Simulation summary

crystal, space group, case, theory, remark, result
monoclinic GaCrO3 (201), C2/c, -, r²SCAN, -, surface formation energy 1.37 J/m2
rhombohedral AlSbO3, R-3, -, r²SCAN+rVV10, -, compression modulus 49 GPa
rhombohedral Dy2SeS, R3m, -, r²SCAN+rVV10, -, compression modulus 97 GPa
rhombohedral Nd4TiSn3O14, R-3m, -, HSE, 4f levels left out, calculated minimum direct energy gap 4.48 eV
bcc W, -, dilute Rh solute, r²SCAN, -, enthalpy of solution of Rh substituting for W 1.08 eV; solution energy of Rh on the W site at saturation 1.48 eV; change in supercell volume on replacing one tungsten atom with rhodium -1.5 Å3
orthorhombic Zr6O2N, Pnnm, Be_{i} center, r²SCAN, -, binding energy Eb of one inserted Be atom -1.38 eV; V(host + one Be atom) − V(host) 10.1 Å3; net cell magnetic moment change ΔM for one added Be atom 0.00 Bohr magnetons
triclinic Cu2ZnSnTe3Se, P1, -, HSE, -, calculated bandgap energy 0.60 eV
cubic Cu3AsS4 (221), P-43m, -, r²SCAN, -, surface formation energy 0.34 J/m2